Calculated properties

At the r²SCAN level, Fe substituting for Cr in TiCrN2 (space group P4/mmm) (1 in 8) shows a lattice constant a of 2.978 Å, a lattice constant c of 4.184 Å, a mean distance from the doped site to its 6 nearest neighbours of 2.149 Å and a change in volume per atom of 0.029 %.
According to PBE+D3(BJ), monoclinic Nb$_{2}$WMoS$_{8}$ (space group #8) has a lattice constant a of 11.86 Å, a lattice constant b of 3.231 Å, a lattice constant c of 11.22 Å, a density of 5.649 g/cm³, a mean distance to the nearest neighbour of 2.416 Å and a β of the conventional cell of 99.07 °.